First-principles data

Cu2Ni in Fm-3m, no. 225, (111) surface, 9.5-Å-thick slab
functional: SevenNet-l3i5 (machine-learned potential)
surface energy per unit area: 1.07 J/m²

MgZnO2, (110) film, about 8 Å thick ({100} on the underlying cubic axes)
functional: HSE06@PBE
ionization energy: 5.88 eV

AlGaS3 in C2/m, no. 12, (001) surface, 20.3-Å-thick slab
functional: PET-OMAD-S (machine-learned potential)
surface energy per unit area: 0.68 J/m²

monoclinic silver monoxide, (001) surface, 5.4-Å-thick slab
functional: r2SCAN
average nearest-neighbor distance: 2.058 Å
film thickness (nucleus to nucleus): 4.123 Å
minimum atomic pair distance r_min: 2.020 Å

ReMoSe4 in Cm, no. 8
functional: PBEsol
remark: doubtful: it includes the strain energy of another functional's geometry
formation energy: -0.39 eV/atom

ordered InP0.5As0.25Sb0.25 in P1, no. 1, substitutional Sn impurity at the Sb site (Sn_{Sb}), 1 in every 4 substituted
functional: PBEsol
a-axis lattice constant: 4.216 Å
b-axis length: 7.489 Å
length of lattice vector c: 7.549 Å
average distance from the dopant site to its 4 nearest neighbors: 2.767 Å
volumetric strain based on volume per atom: -0.132 %

Sc5InY2N8 in Pm
functional: optB88-vdW
computed band gap: 0.44 eV

ordered Hf0.25Zr0.75O2 in I-42m, no. 121, neutral antisite Hf on the Zr sublattice (Hf_{Zr}) (site 2 of 2), 24-atom supercell, elemental reference states
functional: MACE-MPA-0 (machine-learned potential)
formation energy: -0.60 eV